DFT results

formula  symmetry  case  theory  largest atomic magnetic moment (at a rigid opening of 0.25 Å) [μB]  largest atomic magnetic moment (at a rigid opening of 0.45 Å) [μB]  largest atomic magnetic moment (at a rigid opening of 0.49 Å) [μB]  largest atomic magnetic moment (at a rigid opening of 0.65 Å) [μB]  largest atomic magnetic moment (at a rigid opening of 0.9 Å) [μB]  largest atomic magnetic moment (at a rigid opening of 1.4 Å) [μB]
Co  P63/mmc  cleavage through a sheet of Te on Co sites in the (0001) plane, 4.78 Te per nm² or 1 per 4 primitive cells of the plane, neutral cell, cut between atomic planes 1.98 Å apart  PBEsol  1.71  1.74  1.74  1.75  1.76  1.77